[HSE06] Ga2In2SeTe3, freestanding sheet (remark: doubtful: it includes the strain energy of another functional's geometry): ΔE_mix vs. isostructural 2D InGaSe2 and 2D InGaTe2 = -3.435 meV per atom